Computed values

1 ML H(fcc)/Ru(0001), N atom (in C5H9N2, which has no bond to the surface; bonded to 3 C; one of 2 alike) of reacted 1,3-dimethylimidazol-2-ylidene (turned into C5H9N2 (with H from the slab, with no bond to the surface)), coverage 0.99 per nm²; PBEsol ΔSCF on r²SCAN+rVV10 geometries (remark: its lab check passed, but had no case like this; other products may be lower; a charge-transfer final state, so the main line may lie higher); N 1s BE (vs. EF, one-point calibration to experiment) 401.87 eV
clean Si0.25Ge0.75(001)-2×1, band of the rock of SiH3 bonded to Si (2 modes per cell) at the reacting site after the step Si2H6(g) → Si2H5* + H* (at the two atoms of one dimer (bare Si and bare Si)), 2.5 nm² cell; r²SCAN+rVV10 (remark: the product may have lower forms); ω_harm (intensity-weighted mean) 511 1/cm; harmonic frequency with H replaced by D 406 1/cm
SiMe3Cl adsorbed on Si(100)-(2×1), with one H on each dimer atom, coverage 0.85 per nm², intact; RPA+rSE@PBEsol//r²SCAN+rVV10 (remark: not checked against measurements); energy of adsorption, negative when adsorption is favorable -0.30 eV
amorphous InGaZnO4 of low density (5.24 g/cm³), Zn atom (bonded to 4 O; 2.99 Å from the defect) at an O vacancy (charge 0; the missing O was bonded to 1 In, 1 Ga and 1 Zn; nearest metals Ga at 1.5 Å, Zn at 1.7 Å, In at 2.3 Å, Zn at 3.0 Å and Zn at 3.2 Å); r2SCAN (remark: such values missed their lab check; a learned potential made the glass; the structure isn't a minimum in HSE06); ⁶⁷Zn NQCC (C_Q) -16.5 MHz; η (EFG) 0.59
β-PdCu; r2SCAN (remark: not checked against measurements); contribution of open sheets to the total Fermi surface area 84 %; closed hole pocket share of the Fermi surface area 16 %
O2 on Si-terminated tetragonal MoSi2(112); detailed balance with unit sticking on rev-vdW-DF2 (remark: this method missed its lab check on binding energies; the surface itself rearranges; some starts fell apart, so it may be short-lived); log10 of the thermal desorption rate constant k_des in s⁻¹ at 200 °C -7.7; log10 of the thermal desorption rate constant k_des in s⁻¹ at 300 °C -3.5; log10 of the thermal desorption rate constant k_des in s⁻¹ at 400 °C -0.6
dissociative (e,2e) ionization of gas-phase FeBr(CO)2 to CO⁺ and neutral FeBr(CO); r²SCAN-D4//ωB97X-D3(BJ) (remark: not checked against measurements; a ground state's spin is unsure); thermochemical threshold Eth(0 K) 14.90 eV
neutral B atom interacting with a neutral Sb atom in vacuum, lowest electronic state found, the interaction energy over the bare nuclei's repulsion; scalar-relativistic r²SCAN (remark: not checked against measurements); screening function Φ(R = 0.9 Å) 0.0181; screening function Φ(R = 1 Å) 0.0130; screening function Φ(R = 1.1 Å) 0.00925; screening function Φ(R = 1.2 Å) 0.00640; screening function Φ(R = 1.3 Å) 0.00418; screening function Φ(R = 1.4 Å) 0.00247